First-principles data

Q: What does r²SCAN+rVV10 give for a free-standing Hf0.5Zr0.5O2 slab (parent phase: tetragonal P42/nmc, orientation: (101), cation layers: 6) (indexed on a 3.6 × 3.6 × 5.2 Å cell, Hf and Zr in alternate planes, bare, 1 Be for Hf and 1 O vacancy per 45 Å² cell, dopants in the second cation layer) (remark: not checked against measurements; the doped film is only metastable)?
A: The avg. effective CN of Be is 4.0, the mean Be–ligand bond length is 1.685 angstrom, the average Bader charge of Be is 1.74 e, the distance from the O vacancy to the nearest Be atom is 3.73 angstrom and the average change in host bond vectors far from the dopant sites is 0.04 angstrom.